When AlGaTe<sub>2</sub> (P4/mmm) is calculated with DFT (PBEsol) (remark: doubtful), the excess enthalpy over a mechanical mixture of Fm-3m GaTe and Fm-3m AlTe is -7.908 meV/atom.